Simulation summary

Formula  System  Functional  Remark  Result
amorphous phase of Hf2Si2O5N2  reaction Hf-N + H2O → Hf-OH + H-N of one molecule with one Hf-N bond, at one 2.17 Å bond picked as typical, with the attacked Hf bonded to 3 N and 5 O, and the leaving N to 1 Si and 3 Hf at angles of 90°, 109° and 125° to the bond  PBE0-D3(BJ) on r2SCAN+rVV10 geometries  a learned potential made the glass; the attacked bond doesn't fully break  calculated Eg(Γ) of the product cell 4.97 eV
amorphous phase of Ta2O5  reaction Ta-O + HF → Ta-F + H-O of one molecule with one Ta-O bond, at one 2.01 Å bond picked for a low transition state, with the attacked Ta bonded to 5 O, and the leaving O to 3 Ta at angles of 100° and 141° to the bond  PBE0-D3(BJ) on r2SCAN+rVV10 geometries  a learned potential made the glass; the attacked bond doesn't fully break  calculated electronic gap of the cell at k = 0 in the transition state (TS) 5.55 eV; calculated Eg(Γ) of the product cell 5.55 eV
B-doped silica glass with B/Si = 4/15 (simulated as Si30B8O72)  reaction B-O + NH3 → B-NH2 + H-O of one molecule with one B-O bond, at one 1.36 Å bond picked as typical, with the attacked B bonded to 3 O, and the leaving O to 1 B and 1 Si at an angle of 125° to the bond  PBE0-D3(BJ) on r2SCAN+rVV10 geometries  the glass is a bond-switching model  calculated band gap Eg at Γ of the pristine host (no molecule present) 8.24 eV; calculated HOMO–LUMO gap of the reactant-complex cell at Γ 7.72 eV; calculated electronic gap of the cell at k = 0 in the transition state (TS) 7.45 eV; calculated Eg(Γ) of the product cell 6.80 eV
amorphous Nb2O5  reaction Nb-O + H2O → Nb-OH + H-O of one molecule with one Nb-O bond, at one 1.86 Å bond picked for a low transition state and for a low product, with the attacked Nb bonded to 5 O, and the leaving O to 2 Nb at an angle of 110° to the bond  PBE0-D3(BJ) on r2SCAN+rVV10 geometries  a learned potential made the glass  calculated band gap Eg at Γ of the pristine host (no molecule present) 4.89 eV; calculated HOMO–LUMO gap of the reactant-complex cell at Γ 4.86 eV
amorphous SiCN:H dielectric whose H atomic fraction is 39% (represented by Si36N22C28H54)  reaction Si-H + HCl → Si-Cl + H2 of one molecule with one Si-H bond, at one 1.5 Å bond picked for a low transition state, with the attacked Si bonded to 1 H, 2 N and 1 C, and the leaving H to 1 Si  r2SCAN+rVV10  the glass is a bond-switching model  calculated band gap Eg at Γ of the pristine host (no molecule present) 3.89 eV; calculated HOMO–LUMO gap of the reactant-complex cell at Γ 3.91 eV; calculated electronic gap of the cell at k = 0 in the transition state (TS) 3.88 eV; calculated Eg(Γ) of the product cell 3.88 eV
a-SiC:H with 42 at.% H (modeled as Si40C44H60)  reaction Si-H + NH3 → Si-NH2 + H2 of one molecule with one Si-H bond, at one 1.49 Å bond picked for a low transition state, with the attacked Si bonded to 1 H and 3 C, and the leaving H to 1 Si  PBE0-D3(BJ) on r2SCAN+rVV10 geometries  the glass is a bond-switching model; the highest of 2 saddles  calculated electronic gap of the cell at k = 0 in the transition state (TS) 4.43 eV
amorphous phase of CaMgSi2O6  reaction Si-O + H2O → Si-OH + H-O of one molecule with one Si-O bond, at one 1.59 Å bond picked as typical, with the attacked Si bonded to 4 O, and the leaving O to 1 Si and 2 Ca at angles of 129° and 130° to the bond  PBE0-D3(BJ) on r2SCAN+rVV10 geometries  a learned potential made the glass; the highest of 2 saddles; the attacked bond doesn't fully break; a higher saddle may lie on the way  calculated electronic gap of the cell at k = 0 in the transition state (TS) 6.49 eV
amorphous phase of SrTiO3  reaction Ti-O + H2O → Ti-OH + H-O of one molecule with one Ti-O bond, at one 1.87 Å bond picked as typical, with the attacked Ti bonded to 4 O, and the leaving O to 2 Ti and 2 Sr at angles of 89°, 91° and 136° to the bond  PBE0-D3(BJ) on r2SCAN+rVV10 geometries  a learned potential made the glass; leaves out any barrier to the bond's final parting; a higher saddle may lie on the way  calculated electronic gap of the cell at k = 0 in the transition state (TS) 5.25 eV
amorphous phase of La2Si2O7  reaction La-O + H2O → La-OH + H-O of one molecule with one La-O bond, at one 2.75 Å bond picked for a low transition state, with the attacked La bonded to 8 O, and the leaving O to 1 Si and 2 La at angles of 92° and 98° to the bond  PBE0-D3(BJ) on r2SCAN+rVV10 geometries  a learned potential made the glass; the attacked bond doesn't fully break; the product is barely a minimum  calculated electronic gap of the cell at k = 0 in the transition state (TS) 6.71 eV; calculated Eg(Γ) of the product cell 6.69 eV
amorphous phase of HfO2  reaction Hf-O + HF → Hf-F + H-O of one molecule with one Hf-O bond, at one 2.25 Å bond picked as typical, with the attacked Hf bonded to 7 O, and the leaving O to 4 Hf at angles of 94°, 102° and 125° to the bond  PBE0-D3(BJ) on r2SCAN+rVV10 geometries  a learned potential made the glass  calculated band gap Eg at Γ of the pristine host (no molecule present) 6.44 eV
P2O5-SiO2 glass with an atomic ratio Si:P of 8:1 (model composition Si32P4O74)  reaction Si-O + HBr → Si-Br + H-O of one molecule with one Si-O bond, at one 1.63 Å bond picked for a low transition state, with the attacked Si bonded to 4 O, and the leaving O to 2 Si at an angle of 126° to the bond  PBE0-D3(BJ) on r2SCAN+rVV10 geometries  the glass is a bond-switching model; the attacked bond doesn't fully break  calculated electronic gap of the cell at k = 0 in the transition state (TS) 6.21 eV; calculated Eg(Γ) of the product cell 6.97 eV
amorphous phase of HfSiO4  reaction Hf-O + HCl → Hf-Cl + H-O of one molecule with one Hf-O bond, at one 2.24 Å bond picked as typical, with the attacked Hf bonded to 6 O, and the leaving O to 1 Si and 2 Hf at angles of 104° and 127° to the bond  PBE0-D3(BJ) on r2SCAN+rVV10 geometries  a learned potential made the glass  calculated band gap Eg at Γ of the pristine host (no molecule present) 6.71 eV